r2SCAN on HSE06 geometries predicts that the (S_O–S_O) defect complex in low quartz (silicon dioxide) (charge +1, spin 1/2, about C2 symmetry, nucleus: Si with 3 O at 1.59 to 1.60 Å and 1 S at 2.13 Å, 2.13 Å from the atom with the most spin, mean of 2 alike) (remark: the isotropic part lacks core polarization) has an A_iso(²⁹Si) of 15.2 MHz and a silicon-29 dipolar hyperfine coupling constant (A∥ − A_iso)/2 of -0.74 MHz. DD-PBE0 on HSE06 geometries gives the Tc_Si defect in 4H-silicon carbide (4H polytype, charge 0, spin 1/2, on the quasi-cubic site of Si, about C1 symmetry, nucleus: Si with 4 C at 1.87 to 1.89 Å, 3.12 Å from the atom with the most spin) (remark: the isotropic part lacks core polarization) an A_iso(²⁹Si) of -36.9 MHz and a silicon-29 dipolar hyperfine coupling constant (A∥ − A_iso)/2 of -3.14 MHz. PBEsol on HSE06 geometries predicts that In on Si's site next to interstitial Cr in diamond cubic Si (Fd-3m) (charge +1, spin 2, about Cs symmetry, nucleus: Si with 3 Si at 2.34 to 2.37 Å, 1 In at 2.58 Å and 1 Cr at 2.85 Å, 2.85 Å from the atom with the most spin) (remark: the isotropic part lacks core polarization) has an A_iso(²⁹Si) of -2.66 MHz and a silicon-29 dipolar hyperfine coupling constant (A∥ − A_iso)/2 of -2.26 MHz. HSE06 predicts that the Tc_Si defect in beta-silicon nitride (charge +1, spin 1, about Cs symmetry, nucleus: Si with 4 N at 1.71 to 1.75 Å, 3.13 Å from the atom with the most spin) (remark: the isotropic part lacks core polarization) has an A_iso(²⁹Si) of -6.67 MHz and a silicon-29 dipolar hyperfine coupling constant (A∥ − A_iso)/2 of -1.11 MHz. HSE06 gives the Hg_Si defect in zinc-blende Si0.5Ge0.5 (an ordered alloy, charge -1, spin 1/2, about Cs symmetry, nucleus: Si with 4 Ge at 2.38 to 2.41 Å, 6.2 Å from the atom with the most spin) (remark: sensitive to the k-mesh; the isotropic part lacks core polarization) an A_iso(²⁹Si) of -10.3 MHz and a silicon-29 dipolar hyperfine coupling constant (A∥ − A_iso)/2 of -3.15 MHz. DD-PBE0 on HSE06 geometries predicts that P on Si's site next to P on Si's site in Si2N2O (Cmc21) (charge -1, spin 1/2, about C1 symmetry, nucleus: Si with 1 O at 1.62 Å and 3 N at 1.71 to 1.74 Å, 2.63 Å from the atom with the most spin) (remark: this charge is never the stable one; the isotropic part lacks core polarization) has an A_iso(²⁹Si) of -9.28 MHz and a silicon-29 dipolar hyperfine coupling constant (A∥ − A_iso)/2 of -1.18 MHz.